Simulation summary

With HSE06, we obtain for Hf_Ga in zinc-blende GaAs (net spin 0 μB at charge +1 and 1 μB at charge 0) (remark: such values missed their lab check) an emission width at 0 K (hole capture at charge 0) of 0.09 eV.
With r2SCAN, we obtain for Ta_Hf in ferroelectric orthorhombic HfO2 (net spin 1 μB at charge -4 and 0 μB at charge -5) (remark: an unsure charge correction; such values missed their lab check) an emission width at 0 K (hole capture at charge -5) of 0.44 eV.